{"compound": "Mg7H4P6O24", "space_group": "P-1", "method": "r²SCAN", "clamped-ion permittivity ε_∞ computed with the r2SCAN functional": 2.56}
{"compound": "CdCaLi4O4", "space_group": "P2/m", "method": "r²SCAN", "clamped-ion permittivity ε_∞ computed with the r2SCAN functional": 3.45}